the gas-phase dissociative electron attachment e⁻ + PhNMe2 → Ph + NMe2⁻, parent molecule: N,N-dimethylaniline
functional: B2GP-PLYP-D3(BJ)//ωB97X-D3(BJ)
remark: not checked against measurements
thermochemical threshold Eth(0 K): 3.53 eV

gas-phase dissociative electron attachment e⁻ + RhCp(PMe3) → Rh(PMe3)⁻ + Cp
functional: ωB97M-V//ωB97X-D3(BJ)
remark: not checked against measurements; a ground state's spin is unsure
thermochemical threshold Eth(0 K): 2.92 eV